When Zn(OH)2·H2O in R3 is calculated with DD-r2SCANH with spin-orbit coupling, the E_g^dir − E_g (DD-r2SCANH) is 0.00 eV. We ran DD-r2SCANH with spin-orbit coupling on ilmenite-type MgSnO3 in R-3 and found that its E_g^dir − E_g (DD-r2SCANH) is 0.21 eV. We ran DD-r2SCANH with spin-orbit coupling on rhombohedral In6Ga2SeS7 in R3m and found that its E_g^dir − E_g (DD-r2SCANH) is 0.00 eV. When Ca5Al6O14 in Cmc21 is calculated with DD-r2SCANH, the E_g^dir − E_g (DD-r2SCANH) is 0.01 eV. When defect chalcopyrite cadmium thioaluminate in I-4 is calculated with DD-r2SCANH with spin-orbit coupling, the E_g^dir − E_g (DD-r2SCANH) is 0.04 eV. We ran DD-r2SCANH on tetragonal Al2SiO5 in I4_1/amd and found that its E_g^dir − E_g (DD-r2SCANH) is 0.07 eV. We ran DD-r2SCANH with spin-orbit coupling on monoclinic Mg3W3Si4O10S6F2 in Cm and found that its E_g^dir − E_g (DD-r2SCANH) is 0.31 eV. When monoclinic LiBe2AlS4 in Pc is calculated with DD-r2SCANH, the E_g^dir − E_g (DD-r2SCANH) is 0.09 eV. When tetragonal LiHgPS4 in I-4 is calculated with DD-r2SCANH with spin-orbit coupling, the E_g^dir − E_g (DD-r2SCANH) is 0.23 eV. When orthorhombic HfSnO4 in Pmmm is calculated with DD-r2SCANH with spin-orbit coupling, the E_g^dir − E_g (DD-r2SCANH) is 0.00 eV. When hexagonal boron nitride (BN) in P6_3mc is calculated with DD-r2SCANH, the E_g^dir − E_g (DD-r2SCANH) is 0.00 eV. When monoclinic LiGaTi2O6 in Cm is calculated with DD-r2SCANH with spin-orbit coupling, the E_g^dir − E_g (DD-r2SCANH) is 0.00 eV. When CsMgAlF6 in Imma is calculated with DD-r2SCANH with spin-orbit coupling, the E_g^dir − E_g (DD-r2SCANH) is 0.09 eV. We ran DD-r2SCANH with spin-orbit coupling on tetragonal ordered Mg0.5Zn0.5S in I-42d and found that its E_g^dir − E_g (DD-r2SCANH) is 0.00 eV. When rhombohedral MgSb2(BF4)2F6 in R3 is calculated with DD-r2SCANH with spin-orbit coupling, the E_g^dir − E_g (DD-r2SCANH) is 0.03 eV. We ran DD-r2SCANH with spin-orbit coupling on tetragonal rubidium niobate (RbNbO3) in P4mm and found that its E_g^dir − E_g (DD-r2SCANH) is 0.98 eV.